compound	symmetry	case	theory	remark	result
Ga5RuU	P4/mmm	Au incorporated on the Ru sublattice, Au doping level: 25%	TM	not the ground state	electronic DOS in a window of about ±0.4 eV centered on the Fermi energy 0.754 states/eV per atom; spin polarization near the Fermi level 21.25 %; largest atomic spin magnetic moment 1.699 Bohr magnetons
Sc2SeTe	R3m	-	GGA-PBEsol	-	electronic DOS in a window of about ±0.4 eV centered on the Fermi energy 0.442 states/eV per atom
WIr3	Pm-3m	neutral Ir-on-W antisite, 32-atom cell	r²SCAN	-	electronic DOS in a window of about ±0.4 eV centered on the Fermi energy 0.681 states/eV per atom
CLaRu2Zn2	P4/mmm	Si incorporated on the C sublattice, 1 out of 4	AM05	-	electronic DOS in a window of about ±0.4 eV centered on the Fermi energy 0.462 states/eV per atom
AlB2	P6/mmm	-	DFT-LDA	-	electronic DOS in a window of about ±0.4 eV centered on the Fermi energy 0.111 states/eV per atom
Cl8NW2	P-1	-	r²SCAN	-	electronic DOS in a window of about ±0.4 eV centered on the Fermi energy 0.498 states/eV per atom
Ta6Zn7	R-3m	-	HISS	-	electronic DOS in a window of about ±0.4 eV centered on the Fermi energy 0.332 states/eV per atom
AuGa2Mg2	C2/m	Cu incorporated on the Au sublattice, 1 out of 6	HSE	-	electronic DOS in a window of about ±0.4 eV centered on the Fermi energy 0.262 states/eV per atom
MgPd12Zr3	P4/mmm	neutral missing Zr atom (site 1 of 2), cell size N_atoms = 32	r2SCAN-L	-	electronic DOS in a window of about ±0.4 eV centered on the Fermi energy 0.709 states/eV per atom
GeHf2	I4/mcm	Ca incorporated on the Hf sublattice, 1 out of 16	GGA-PBEsol	-	electronic DOS in a window of about ±0.4 eV centered on the Fermi energy 0.596 states/eV per atom
Ag4CaSr3	P4/mmm	-	r2SCAN+SOC	-	electronic DOS in a window of about ±0.4 eV centered on the Fermi energy 0.678 states/eV per atom
B4Cr2VW3	C2	neutral missing W atom (site 1 of 2), cell size N_atoms = 30	HSE	-	electronic DOS in a window of about ±0.4 eV centered on the Fermi energy 0.284 states/eV per atom
AgGe2PdSr	I-4m2	-	r2SCAN+rVV10	-	electronic DOS in a window of about ±0.4 eV centered on the Fermi energy 0.419 states/eV per atom
La3Pt4	R-3	Lu incorporated on the La sublattice, 1 out of 12	GGA-PBEsol	-	electronic DOS in a window of about ±0.4 eV centered on the Fermi energy 0.475 states/eV per atom
N4Ta2TiZr	Pmm2	Pb incorporated on the Ti sublattice, 1 out of 4	BEEF-vdW	-	electronic DOS in a window of about ±0.4 eV centered on the Fermi energy 0.373 states/eV per atom
AuAgCuIn	P3m1	neutral Ag vacancy, 36-atom cell	GGA-PBEsol	-	electronic DOS in a window of about ±0.4 eV centered on the Fermi energy 0.299 states/eV per atom